[r2SCAN+rVV10 with HSE06 band edges] hexagonal CdTe, V_{Cd} center, in the growth that favours it most (remark: further charges may be stable): formation energy with Fermi level in mid gap = 1.10 eV
[r2SCAN with HSE06 band edges] ordered Mg0.5Zn0.5S (No. 26), Fe_{Mg} center, in the growth that favours it most: formation energy with Fermi level at valence band top (charge +1) = -1.21 eV, formation energy with Fermi level at valence band top (charge 0) = 0.23 eV, formation energy with Fermi level at valence band top (charge -1) = 3.71 eV
[DFT (r2SCAN)] Ba2YCu2CoO7 (No. 47), (001) surface plane, terminated by Cu over 2 O: work function = 5.59 eV
[r2SCAN with HSE06 band edges] KErO2 (R-3m), O vacancy (remark: further charges may be stable): emission width at 300 K (electron capture at charge +2) = 0.57 eV